Calculated properties

crystal & space group & functional & volume [Å³/atom] \\
\hline
ScNi3 & No. 194 & DFT (r2SCAN) & 12.6 \\
CaLaNiN & No. 63 & DFT (r2SCAN) & 19.7 \\
Ba2CBi & No. 55 & r2SCAN+rVV10 & 38.3 \\
Ni3Ta7O20 & No. 12 & DFT (r2SCAN) & 11.3 \\